{"formula": "β-CsBiS₂", "measured": "band gap 1.43 eV (β, CsSbS2 type)", "xc": "HSE06", "calculated E_g [eV]": 2.3}
{"formula": "La₂Ir₃Al₉", "sg": "No. 15", "xc": "r²SCAN", "calculated E_g [eV]": 0.0}